Computed values

Q: What does r2SCAN+rVV10 with HSE06 band edges give for a Si interstitial in hexagonal boron nitride (at the chemical-potential limit giving the lowest formation energy, Δμ(Si) = 0 eV (elemental reference)) (remark: a lower state may be missing; not checked against measurements)?
A: The formation energy in the +1 charge state with the Fermi level at the valence band maximum is 3.90 eV, the formation energy in the 0 charge state with the Fermi level at the valence band maximum is 6.49 eV, the formation energy in the -1 charge state with the Fermi level at the valence band maximum is 10.49 eV, the formation energy in the -2 charge state with the Fermi level at the valence band maximum is 15.35 eV and the formation energy (EF = Eg/2) is 6.49 eV.

Q: What does r2SCAN with HSE06 band edges give for P on N's site in wurtzite AlN (P63mc) (in the growth that favours it most, with chemical potentials relative to the elements of 0 eV for P and -1.76 eV for N) (remark: an unsure finite-size correction; not checked against measurements)?
A: The formation energy in the +6 charge state with the Fermi level at the valence band maximum is -0.19 eV and the formation energy in the +3 charge state with the Fermi level at the valence band maximum is 0.70 eV.

Q: What does HSE give for a Ta interstitial in alpha-silicon nitride (Δμi = 0 for all elements, relative to the elemental phases) (remark: a lower state may be missing; a hybrid suits this metal reservoir poorly; not checked against measurements)?
A: The formation energy in the -2 charge state with the Fermi level at the valence band maximum is 16.85 eV and the formation energy in the -3 charge state with the Fermi level at the valence band maximum is 22.45 eV.

Q: What does r2SCAN+rVV10 with HSE06 band edges give for a substitutional B atom in trigonal tellurium (P3121) (best-case growth conditions for incorporation, μ_B = 0 eV and μ_Te = 0 eV with the elemental standard states as zero) (remark: an unsure finite-size correction; not checked against measurements)?
A: The formation energy in the -1 charge state with the Fermi level at the valence band maximum is 2.65 eV, the formation energy in the -2 charge state with the Fermi level at the valence band maximum is 3.36 eV, the formation energy in the -3 charge state with the Fermi level at the valence band maximum is 3.48 eV and the formation energy (EF = Eg/2) is 2.34 eV.